Rb₃TlF₆ (I4/mmm) by r2SCAN → mean electron effective mass 0.67 electron masses
Sc₅TiP₆ (C2/m) by r2SCAN (remark: metallic, and in good metals electrons carry most of the heat) → bulk over shear modulus 1.46, longitudinal sound speed 7.71 km/s, transverse sound speed 4.61 km/s, mean sound speed 5.11 km/s, Debye temperature 579 K, minimum lattice thermal conductivity 1.4 W/(m K)
YAuGe (P6₃mc) by r2SCAN → permittivity at 633 nm (ε1) 16, permittivity at 633 nm (ε2) 43
MnAlF₅ (C2/c) by HSE06 → sizes of the largest moments within atomic spheres (Mn) 4.21 μB [experiment: MnAlF5 (phase not stated): ordered moment = 4.05 μB (for Mn, 1.2 K)]
CaIn (Cmmm) by r2SCAN → colour CIELAB (L*) 80, colour CIELAB (a*) 4, colour CIELAB (b*) 0.00, colour CIELAB (C*) 4
SrAl (Cmcm) by r2SCAN → states at the Fermi level per eV per atom of its element (Sr 4d) 0.56, states at the Fermi level per eV per atom of its element (Al 3p) 0.85
Ni₅AlSi (P4/mmm) by r2SCAN → interband ε2 (3 eV) 9.2, interband ε2 (5 eV) 7.3
Rb3PbCl5 (Pnma) by HSE06 → calculated band gap 5.42 eV